First-principles data

LDA predicts that a (110)-oriented surface of AgMg3Sr4 [P4/mmm] (5.7 Å thick layer) has an electron work function of 1.58 eV.
mBEEF gives a (11-20)-oriented surface of BeCdTe3Zn [P3m1] (6.4 Å thick layer) an electron affinity (EA) of 3.71 eV.
r²SCAN predicts that GeSc5Se5 [C2/m] has an average distance from Se to its 4 nearest neighbors of 2.725 angstrom.
AM05 gives a (100)-oriented surface of MgSe4SiTl2 [I-42m] (4.0 Å thick layer) an ionization energy of 5.55 eV.
r²SCAN gives SrCa4S5 [C2/m] a calculated max. energy gap near E_F of 2.819 eV and a calculated HOMO-LUMO gap of 2.819 eV.
r²SCAN predicts that CoSe [R-3m] has an electronic density of states near the Fermi level (within about 0.2 eV) of 0.905 states/eV per atom and an average electron speed at the Fermi level of 3.215 10⁵ m/s.
SG4 predicts that NbS8Se2W4 [Cm] has an electronic density of states near the Fermi level (within about 0.4 eV) of 0.254 states/eV per atom.
r²SCAN gives Hf2SeTe3 [P-3m1] (remark: doubtful: it includes the strain energy of another functional's geometry) a heat of formation of -1.12 eV per atom.
r2SCAN-L gives the neutral point defect Nb_{Ta} in NbRu6Ta2Ti3 [I4/mmm] (24-atom supercell, referenced to the pure elements) (remark: doubtful: it includes the strain energy of another functional's geometry) an energy of formation of 0.28 eV.
r2SCAN+rVV10 gives Te substituting for Ru in Ba2LaRuO6 [R-3] (1 in 4) (remark: not the ground state) a calculated max. energy gap near E_F of 1.070 eV and a calculated HOMO-LUMO gap of 0.000 eV.
MACE-MPA-0 (machine-learned potential) gives the neutral point defect Va_{Ag} (site 3 of 4) in Ag9AlZn2 [P4/mmm] (24-atom supercell, referenced to the pure elements) an energy of formation of 0.70 eV.
HSE06 gives the point defect Ti_{Al} in Al2P4Sr3 [C2/c] (Ti doping level: 12.5%) (remark: doubtful) a calculated max. energy gap near E_F of 1.311 eV.
r2SCAN+rVV10 predicts that the (11-20) surface of MgScS2 [R-3m] (7.2 Å film) has an electron work function of 3.01 eV.
r²SCAN predicts that a (101)-oriented surface of B2Fe2Gd [I4/mmm] (13.4 Å thick layer) has an electron work function of 4.55 eV.
HSE06 gives the neutral point defect H_{i} in post-perovskite F3NaZn (30-atom simulation cell) (remark: doubtful) a net magnetic moment of the simulation cell (spin only) of 0.000 μ_B and a maximum local spin moment of 0.000 μ_B.
PET-OMat-S (machine-learned potential) gives the (11-20) surface of LaScNi2Si2 [P-3m1] (8.2 Å film) a specific surface energy of 1.41 J/m^2.
Hartree-Fock predicts that Ca2O4Sn [Pbam] has a calculated max. energy gap near E_F of 12.50 eV and a calculated HOMO-LUMO gap of 12.50 eV. When it is measured, the band gap is 5.05 eV.
r²SCAN gives a (010)-oriented surface of GeNiV [P2_1/m] (4.0 Å thick layer) a specific surface energy of 2.01 J/m^2.
r²SCAN gives Sc2C [R-3m] an electronic density of states near the Fermi level (within about 0.2 eV) of 0.636 states/eV per atom and an average electron speed at the Fermi level of 1.870 10⁵ m/s.
r²SCAN predicts that a (11-20)-oriented surface of NaO [P6_3/mmc] (7.4 Å thick layer) has a specific surface energy of 0.78 J/m^2.
HSE06 predicts that the point defect Fe_{Al} in 2H-AlCuO2 (1 of 8 replaced) has a calculated HOMO-LUMO gap of 0.931 eV, a net magnetic moment of the simulation cell (spin only) of 3 μ_B and a maximum local spin moment of 2.945 μ_B.
PBEsol predicts that a (101)-oriented surface of As3Ca4La2O2 [I4/mmm] (8.9 Å thick layer) has an electronic density of states near the Fermi level (within about 0.2 eV) of 0.551 states/eV per atom.
HSEsol gives a (010)-oriented surface of CuLa6Se5 [C2/m] (12.7 Å thick layer) an electronic density of states near the Fermi level (within about 0.2 eV) of 0.426 states/eV per atom.
r2SCAN+D3(BJ)-ATM predicts that the (100) surface of Na3AuO2 [P42/mnm] (9.7 Å film) has an ionization energy of 3.65 eV.